First-principles data

Task: estimate the GGA-PBEsol result for Ni2V2Se3S3 (space group Pm, no. 6).
Answer: cell volume per atom 16 Å3/atom

Q: What does HSE06 give for CuGaSi2O6 (space group R3) (at 5 GPa) (remark: doubtful)?
A: The directional harmonic mean hole mass ⟨1/m_h*⟩⁻¹ is 4.105 m_e.

Task: estimate the rVV10 result for Cd2SSe (space group R3m, no. 160).
Answer: heat of formation -0.5 eV per atom

Task: estimate the Stillinger-Weber (force field) result for HgCdSSe (space group Cm).
Answer: bulk elastic modulus 58 GPa